First-principles data

Compound & System & Theory & Remark & Result \\
\hline
thermal ALD of Rh on Rh(211) from Rh(C2H4)2(acac), then O3, then H2 & doses: 10 Pa for 2 s then 100 Pa for 10 s then 100 Pa for 10 s, with 5 s purges, acac: acetylacetonate & a mean-field microkinetic model on optB88-vdW//rev-vdW-DF2 (worse than guessing on published processes) & this model missed its lab check; every site acts as a step edge in the model; the model has no sink for the precursor's carbon, so any that stays limits growth; saturation is unsure, as dense layers rebuild the surface; self-limited growth & net Rh growth per cycle (100 °C) 1.9 atoms/nm²; net Rh growth per cycle (200 °C) 2.2 atoms/nm²; net Rh growth per cycle (300 °C) 2.2 atoms/nm²; net Rh growth per cycle (400 °C) 2.4 atoms/nm² \\
plasma-free, thermal ALD of MnP-type RhSi on its own Si-terminated (011) face (indexed with b < a < c), dosing Rh(CO)2Cp before SiH$_{3}$N(CH$_{3}$)$_{2}$ & doses: 10 Pa for 2 s then 100 Pa for 10 s, with 5 s purges & a mean-field microkinetic model on rev-vdW-DF2 (worse than guessing on published processes) & this model missed its lab check; the model has no sink for the precursor's carbon, so any that stays limits growth; no growth of RhSi, with solid C favoured; that may be false, as this functional puts deposition too far uphill & net Rh growth per cycle (100 °C) 0.00 atoms/nm²; net Si growth per cycle (100 °C) 0.00 atoms/nm²; net Rh growth per cycle (200 °C) 0.00 atoms/nm²; net Si growth per cycle (200 °C) 0.00 atoms/nm² \\